Computed values

Compound	Symmetry	Case	Theory	Remark	Result
TiWMnCo₃Ge₃	Pmn2₁, No. 31	(010) facet	RPBE	on (010), N next to Co and Mn, H to Co	RPBE energy barrier for dissociative chemisorption of NH₃(g) 0.10 eV; RPBE activation energy for NH₃* dissociation 0.68 eV; NH₃ dissociation TS energy (RPBE) 0.1 eV
TaW3B4	Pm	(210) surface	RPBE	on the TaWB2 side of (210), N next to Ta, H to B and Ta	RPBE energy barrier for dissociative chemisorption of NH₃(g) 0.16 eV; RPBE activation energy for NH₃* dissociation 1.23 eV; NH₃ dissociation TS energy (RPBE) 0.16 eV; final-state energy EFS for NH₃ dissociation (adjacent fragments, RPBE) -0.73 eV
Ca₂ZnGa	Pmc2₁, No. 26	(011) facet	RPBE	on the second side of (011), N next to Ca, H to Ca and Ga	RPBE energy barrier for dissociative chemisorption of NH₃(g) 0.27 eV; RPBE activation energy for NH₃* dissociation 0.91 eV; NH₃ dissociation TS energy (RPBE) 0.27 eV; final-state energy EFS for NH₃ dissociation (adjacent fragments, RPBE) -1.07 eV